DFT results

HSE06-D3(BJ)//r²SCAN+rVV10 predicts that the reaction H* + H* → H2(g) (recombinative desorption) at neighbouring atoms of two dimers in one row (Si-H and Si-H) on H-covered Si(001)-2×1 (2.36 nm² cell) (remark: not checked against measurements) has a ΔE_rxn (separated products) of 2.33 eV, a reaction energy ΔE before by-product desorption, products adsorbed of 2.25 eV and an energy of desorption of the gaseous product of 0.08 eV.

r²SCAN+rVV10 gives tetragonal (P42/nmc) HfO2 with uncompensated vacancies on 3.12% of the O sites (clamped to the polar phase's (001) plane at 0% biaxial strain, in its own lowest orientation, Hf32O62 cell) a mean Z* of Hf of 5.17 e and a mean Z* of O of -2.67 e.

PW6B95-D3(BJ)//ωB97X-D3(BJ) gives the gas-phase reaction H2O + cyclo[OSiH2OSiH2] → HOSiH2OSiH2OH (second reactant: a molecular model of a siloxane ring of two Si; surface modeled: silica) (remark: not checked against measurements) a ΔH of reaction at 298 K of -117.1 kJ/mol.

r²SCAN+rVV10//rev-vdW-DF2 gives an adlayer of Cp on Si-terminated tetragonal WSi2(112) (1.24 nm² cell) (remark: not checked against measurements) an average formation energy per adsorbed species at 0.8 per square nanometre, relative to CH4 and H2 in the gas phase of 5.49 eV, an average formation energy per adsorbed species at 1.6 per square nanometre, relative to CH4 and H2 in the gas phase of 5.62 eV, an average formation energy per adsorbed species at 2.4 per square nanometre, relative to CH4 and H2 in the gas phase of 5.70 eV, an average formation energy per adsorbed species at 3.2 per square nanometre, relative to CH4 and H2 in the gas phase of 5.73 eV, an average formation energy per adsorbed species at 4.0 per square nanometre, relative to CH4 and H2 in the gas phase of 5.84 eV and an average formation energy per adsorbed species at 4.8 per square nanometre, relative to CH4 and H2 in the gas phase of 6.09 eV.

HSE06 on r²SCAN+rVV10 geometries gives the polar Pca2₁ phase of ZrO2 with 6.25 cat.% Gd and F on 3.12% of anion sites (stress-free, one quasi-random Zr30Gd2O62F2 cell) (remark: not checked against measurements; 4f levels left out) a theoretical band-gap energy (counting any defect levels) of 5.53 eV.

rev-vdW-DF2 on r²SCAN+rVV10 geometries predicts that Cd single atom + V_Se(top) + V_Se(bottom), same column, in free-standing 1H-WSe2 monolayer (remark: not checked against measurements) has a through-sheet diffusion barrier from where the atom lands of 3.19 eV.

transition-state theory on HSE06-D3(BJ)//r²SCAN+rVV10 predicts that the reaction O-H* + MoO2Cl2 → O-MoO2Cl* + HCl at a full inhibitor layer of (dimethylamino)trimethylsilane (bound by SiMe3(NMe2) + H* → SiC3H9* + C2H7N; 2.0 per nm²), less one molecule per cell, on β-Si3N4(0001) with 6.0 OH and 6.0 NH per nm² (1.50 nm² cell, gas at 10 Pa) (remark: not checked against measurements; the slab has a lower form; with estimated vibrations) has an Arrhenius activation energy at 400 °C, relative to the adsorbed state of 0.77 eV, a log10 of the rate constant from the adsorbed state in s⁻¹ at 400 °C of 7.5, a base-10 logarithm of the reverse rate coefficient in s⁻¹ at 400 °C of 10.1, an Ea,des of the gaseous product at 400 °C (Arrhenius) of 0.24 eV, a log10[k_des(product) (s⁻¹)] at 400 °C of 13.0 and a base-10 logarithm of the reactive sticking coefficient, 400 °C of -3.1.

RPBE on r²SCAN+rVV10 geometries gives single Ir atom on unsupported 1H-phase MoSe2 monolayer with one Mo atom removed (remark: not checked against measurements; leaving the opening costs more) a through-plane migration barrier across the sheet from the deepest site of 4.14 eV.

rev-vdW-DF2 gives CH3C(C)C(C)CH3* + O* → CH3C(C)C(C)CH2* + OH* on Ru(10-11) a C-H bond length in the transition state (breaking bond) of 1.56 Å, a H-O separation at the saddle point for the nascent bond of 1.11 Å, an imaginary frequency of the transition state (magnitude, rigid slab) of 624 cm-1, a Bader charge on the adsorbate in the transition state (net) of -1.71 e and a ZPVE correction to the forward barrier height of -0.13 eV.

hybrid DFT (HSE06) predicts that amorphous gallium zinc oxide (Ga:Zn = 2:1 in atomic ratio) with interstitial hydrogen (168-atom sample no. 4, Fermi level at the conduction band minimum, against ½H2) (remark: a learned potential made the glass; the activation energy is too high, to judge by measurements) has a ΔEf(min) + ΔEm(long-range) for charge state +1 of 0.93 eV.

DFT (r2SCAN) gives the 60 In atoms in amorphous In-Ga-Zn-O (In:Ga:Zn = 10:1:1) (defect-free, quenched sample 3) (remark: such values missed their lab check, which had only other elements; a learned potential made the glass) an absolute indium-115 quadrupolar coupling C_Q averaged over all indium atoms of 197 MHz, an average magnitude of C_Q(¹¹⁵In) for the 4 In atoms bonded to 4 O of 219 MHz, an average magnitude of C_Q(¹¹⁵In) for the 22 In atoms bonded to 5 O of 217 MHz, an average magnitude of C_Q(¹¹⁵In) for the 31 In atoms bonded to 6 O of 182 MHz and an average magnitude of C_Q(¹¹⁵In) for the 3 In atoms bonded to 7 O of 187 MHz.

DFT (r2SCAN) predicts that a Zn atom (bonded to 4 O; 2.81 Å from the defect) at interstitial H (charge +1; as a hydroxyl; nearest metals Zn at 2.3 Å, Ga at 2.5 Å, In at 2.6 Å, Zn at 2.8 Å and In at 2.9 Å) in low-density non-crystalline InGaZnO4 (mass density 5.53 g/cm³) (remark: such values missed their lab check; a learned potential made the glass) has a ⁶⁷Zn quadrupole coupling C_Q (eQV_zz/h) of -11.5 MHz and an asymmetry parameter η of the electric field gradient tensor of 0.78.

DFT (r2SCAN) gives H interstitial at the (111) coherent twin boundary in C (space group Fd-3m) (charge +1) a net atomic charge of H from Bader analysis, lowest-energy site in the fault of -0.05 e, a shortest interatomic distance from H at its lowest-energy position in the fault of 1.129 Å, a Q_Bader(H), far from the fault of -0.05 e and a dNN(H) far from the fault of 1.128 Å.

PBE0-D3(BJ)//ωB97X-D3(BJ) predicts that the gas-phase dissociative ionization e⁻ + AsMe3 → AsMe2⁺ + CH3 + 2 e⁻ (remark: not checked against measurements) has a thermodynamic threshold energy at 0 K of 10.55 eV.

PBE0-D3(BJ)//ωB97X-D3(BJ) gives the gas-phase dissociative electron attachment e⁻ + SeH(OtBu) → Se(OtBu)⁻ + H (remark: not checked against measurements) a thermodynamic threshold energy at 0 K of 1.13 eV.

LDA on r²SCAN+rVV10 geometries gives a free-standing (101) slab of polar orthorhombic (Pca21) HfO2 with 12 cation layers (polar axis c, bare) (remark: not checked against measurements) a parent bulk phase energy with the monoclinic (P21/c) bulk set to zero of 48.6 meV per cation.

ωB97X-D3(BJ) gives the first-order saddle point along the gas-phase abstraction path from ScBr3 + SiH3 to ScBr2 + SiH3Br (doublet path) a Nα − Nβ on the first reactant fragment of 0.67.

scalar-relativistic CCSD(T) gives an isolated neutral Fe–In atom pair (lowest electronic state found, relative to the separate atoms) (remark: not checked against measurements) an interaction energy at a separation of 0.8 Å of 366.1 eV, an interaction energy at a separation of 0.9 Å of 234.8 eV, an interaction energy at a separation of 1 Å of 152.9 eV, an interaction energy at a separation of 1.1 Å of 100.7 eV, an interaction energy at a separation of 1.8 Å of 4.777 eV and an interaction energy at a separation of 2 Å of 1.454 eV.

CCSD(T)//ωB97X-D3(BJ) gives O⁻ formation from gaseous NOI by electron-induced ion-pair dissociation, leaving NI⁺ (remark: not checked against measurements) a thermodynamic threshold energy at 0 K of 13.64 eV.

r²SCAN + Landauer transport predicts that B at the Σ3 (112)[1-10] symmetric tilt grain boundary (coherent twin) in bcc Mo (interstitial, 8.22 solute atoms per nm²) (remark: this method missed its lab check on pure metals' clean boundaries; may not be converged) has a RA_doped − RA_clean of 0.305 fΩ m², a resistance–area product (RA) of 0.966 fΩ m², a mean electron reflectivity of 53.7 % and a Landauer conductance per unit area of 0.5558 ×10¹⁵ S/m².

ωB97M-V/SMD//B3LYP-D4 with no outer waters gives the uncharged aqueous species [Hf(C2O4)(OH)2(H2O)3] (pentagonal bipyramidal, singlet, ligand bound by 2 carboxyl O; ligand, in any protonation state: oxalate) a smallest Wiberg index between hafnium and a coordinated carboxyl oxygen of 0.44, a largest Wiberg index of the Hf–O bonds to carboxyl donor atoms of 0.47, a lowest Wiberg index between hafnium and a hydroxo ligand of 0.80, a largest Wiberg index between hafnium and any coordinated OH⁻ of 0.89, a lowest Wiberg index between hafnium and an aqua ligand of 0.32 and a largest Hf–water Wiberg bond order of 0.34.

r²SCAN+rVV10 gives Ca and Hf co-doped wurtzite GaN (16.7% and 16.7% of cation sites, respectively) ((0001) film at +2% biaxial strain, one quasi-random Ga32Ca8Hf8N48 cell) an effective coordination of Ga atoms of 3.9, an average bond length of Ga of 1.976 Å, an effective coordination of Ca atoms of 4.1, an average bond length of Ca of 2.311 Å, an effective coordination of Hf atoms of 4.0 and an average bond length of Hf of 2.061 Å.

transition-state theory on r²SCAN+rVV10 gives HfI4 adsorbed on a full inhibitor layer of 3-hexyne (bound by hexyne → C6H9* + ½ H2; 3.4 per nm²), less one molecule per cell, on bare W(110) (1.48 nm² cell) (remark: not checked against measurements; with estimated vibrations) an Arrhenius activation energy of molecular desorption at 250 °C of 0.81 eV, a log10 of the pre-exponential factor for molecular desorption in s⁻¹ at 250 °C of 18.8, a log10 of the rate coefficient for molecular desorption in s⁻¹ at 150 °C of 9.1, a log10 of the rate coefficient for molecular desorption in s⁻¹ at 250 °C of 11.0 and a log10 of the rate coefficient for molecular desorption in s⁻¹ at 350 °C of 12.2.

r²SCAN+rVV10 gives H2O adsorbed on bare Si0.5Ge0.5(100), with buckled dimers (p(2×2)) (coverage 0.82 per nm², intact) (remark: one random arrangement of the alloy) a surface deformation energy of 0.16 eV, an E(adsorbate in adsorbed geometry) − E(relaxed free adsorbate) of 0.02 eV, an interaction energy between the deformed adsorbate and the deformed surface of -1.07 eV, a nonlocal dispersion contribution to the adsorption energy of -0.10 eV, a ZPE change on adsorption of 0.10 eV and a highest harmonic wavenumber of the adsorbate of 3681 cm-1.

RPBE//rev-vdW-DF2 gives the reaction Cu(P(CH3)3)(acac)* → Cu(P(CH3)3)* + acac* on Cu(111) (acac: acetylacetonate) a transition-state energy relative to the gas-phase reactant of 0.63 eV.

rev-vdW-DF2//r²SCAN+rVV10 predicts that the reaction OH(surface) + 1/2 Cl2(g) → Cl(surface) + 1/2 O2(g) + 1/2 H2(g) on hydroxylated bixbyite Y2O3(111) surface bearing 3.1 bridging OH/nm², after 2.1 OH/nm² were substituted by Cl (1.94 nm² cell) (remark: not checked against measurements) has an average reaction energy from zero to this coverage of 0.73 eV.

DFT-PBEsol gives Ca-doped rutile TiO2 with 1 Ca replacing Ti and 1 O vacancy per 12 formula units (lowest arrangement found, stress-free, space group P1) (remark: not checked against measurements; the rutile cell is partly reconstructed; the rutile cell can't hold a distortion that may lower it) a theoretical band-gap energy of 2.10 eV.

r²SCAN+rVV10 predicts that the reaction InCH3(g) → InCH3* (adsorption of a growth species) on clean GaP(001)-2×4 with mixed dimers (2.36 nm² cell) (remark: not checked against measurements; a bond of the slab itself opens) has an adsorption energy (negative if bound) of -1.75 eV.

r²SCAN+rVV10//rev-vdW-DF2 predicts that atomic O coadsorbed with acetylacetonate on Ir(111) (acac preadsorbed at 1.9 per nm²) (1.61 nm² cell, acac: acetylacetonate) (remark: the same calculation in rev-vdW-DF2 missed its lab check on clean surfaces; the clean surface's cell may differ in width) has a change in adsorbate binding energy from the clean surface (positive = weakened, negative = strengthened) of 0.02 eV.

rev-vdW-DF2//r²SCAN+rVV10 gives SiMe3(OH) adsorbed on amorphous Al2O3 with 7.2 OH per nm² (coverage 0.90 per nm², intact) (remark: not checked against measurements; one small patch, and a learned potential made the glass; the surface is metastable, as it has a lower form) an energy of adsorption, negative when adsorption is favorable of -1.11 eV.

r²SCAN+rVV10//rev-vdW-DF2 predicts that the Ta(CH3)* + H* → Ta* + CH4* step on the Si-terminated (10-12) facet of TaSi2 (remark: this method puts whole depositions too far uphill) has a reaction energy with each species adsorbed separately of 0.84 eV.

r²SCAN+rVV10 gives rock salt Al0.75Sc0.25N with O on 6.25% of the anion sites and compensating vacancies on 2.08% of the cation sites (stress-free, one quasi-random Al35Sc12N45O3 cell) an effective coordination of O atoms of 4.7 and an average bond length of O of 2.075 Å.